Calculated properties

crystal; space group; system; theory; remark; result
the transition state of the gas-phase ligand exchange Rh(CH2CHCH2)3 + TiCl4 → Rh(CH2CHCH2)2Cl + Ti(CH2CHCH2)Cl3; -; singlet path, step 2 of 2; ωB97X-D3(BJ); -; "Ti–C distance (bond formed in the reaction) 2.03 Å; bond order (Mayer) of the Ti–C bond formed on going from reactants to products 1.15"
a-GaZnO (Ga:Zn = 1:5); -; "O atom (bonded to 4 Zn; 3.99 Å from the defect) at an O vacancy (charge +2; the missing O was bonded to 4 Zn; nearest metals Zn at 2.3 Å, Zn at 2.4 Å, Zn at 2.6 Å, Zn at 3.3 Å and Zn at 3.4 Å)"; HSE06 on r2SCAN geometries; "such values missed their lab check; a learned potential made the glass"; ¹⁷O quadrupolar coupling constant C_Q 0.82 MHz
monoclinic hafnium oxide; -; niobium-hydrogen pair (Nb_Hf–Hᵢ), total spin moment of 1 μB in the +1 charge state and 0 μB in the 0 charge state, with a metastable structure in the +1 charge state; hybrid DFT (HSE06); "a lower electronic state was found; one vibration describes it poorly; the host also self-traps holes; such barriers missed their lab check, and real ones can be far lower"; "classical hole-capture energy barrier from the crossing of the configuration-coordinate curves, initial charge 0 0.21 eV; hole capture barrier from Marcus theory (initial charge state 0) 0.08 eV"
Al(C₂H₅)₃ adsorbed on (110)-oriented, Al/Ir-terminated IrAl after prior adsorption of 6.8 Cl atoms per nm²; -; slab area 1.02 × 10⁻¹⁴ cm² per cell; rev-vdW-DF2; "this method missed its lab check on clean surfaces; an adsorbed state may be short-lived; it may split as it lands"; ΔE_ads (negative for stable adsorption) -1.32 eV
β-Si₃N₄(0001) with 6.0 surface NH₂ and 6.0 surface NH species per square nanometre; -; reaction N-H* + SiHCl3 → N-SiHCl2* + HCl (first ligand exchange), slab model with a 1.50 nm² lateral cell; transition-state theory on rev-vdW-DF2//r2SCAN+rVV10; "r2SCAN+rVV10 missed its lab check on barriers; a lower path may exist"; "log k (base 10, s⁻¹) referenced to the adsorbed state, T = 100 °C 9.0; log k (base 10, s⁻¹) referenced to the adsorbed state, T = 200 °C 9.6"
4H-silicon carbide; -; aluminum atom occupying a silicon lattice site (Al_Si), 4H polytype, charge -1, C3v symmetry, atom: the defect's Al, with 4 C as neighbours; DFT (r2SCAN); -; "Einstein frequency along the stiffest axis (all other atoms fixed) 453 cm^-1; Einstein-oscillator wavenumber ν̃_E for one atom vibrating along its second-stiffest axis in an otherwise rigid lattice 453 cm^-1; Einstein wavenumber along the softest principal axis (all other atoms fixed) 448 cm^-1"
monoclinic ZrO2; P21/c; Cl on O's site next to Y on Zr's site, charge -1, spin 1/2, on the O site with 3 Zr at a mean 2.09 Å, about C1 symmetry, nucleus: Zr with 7 O at 2.06 to 2.29 Å, 5.56 Å from the atom with the most spin; PBEsol on HSE06 geometries; -; net unpaired spin inside the atomic Voronoi polyhedron 0.008 electrons
InAl7N8; Cm; Pd on Al's site, an ordered alloy, on the 2a site with 4 N neighbours at a mean 1.91 Å; r2SCAN with HSE06 band edges; a charge may not be stable; upper limit of the stable charge-state range 2 e